At the DFT (PBEsol) level, a two-dimensional crystal of vanadium disulfide (VS2) shows an electron work function of 5.47 eV.
At the vdW-DF-cx level, a two-dimensional crystal of VMoSe4 shows an electron work function of 5.51 eV.
At the DFT-LDA level, a sheet of Zr2Te3Se shows an electron work function of 5.16 eV.
According to r2SCAN meta-GGA, a two-dimensional crystal of HfReS2Se2 (lattice fixed to that of MoReS2Se2) (remark: doubtful) has an electron work function of 5.76 eV.
At the r2SCAN meta-GGA level, a two-dimensional crystal of tantalum(IV) sulfide (TaS2) (both in-plane lattice constants changed by +1%) shows an electron work function of 6.09 eV.
At the DFT (PBE) level, a sheet of SnMoS4 shows an electron work function of 5.97 eV.
According to r2SCAN meta-GGA, a sheet of HfTe5 has an electron work function of 4.41 eV.
According to DFT (PBEsol), a two-dimensional crystal of ZrHfSe2Te2 (lattice fixed to that of ZrTiSe2Te2) (remark: doubtful) has an electron work function of 4.79 eV.
According to DFT (PBE), a sheet of C (-1.5% uniaxial strain along a shortest lattice vector) (remark: doubtful) has an electron work function of 4.18 eV.
At the r2SCAN meta-GGA level, a sheet of MoReSe4 (on the lattice of MoReS4) shows an electron work function of 4.32 eV.
According to rSCAN, a two-dimensional crystal of tungsten disulphide (WS2) (+3% uniaxial strain along the shortest lattice vector) has an electron work function of 6.04 eV.
According to DFT (PBE), a sheet of NbTeSe (remark: doubtful) has an electron work function of 5.37 eV.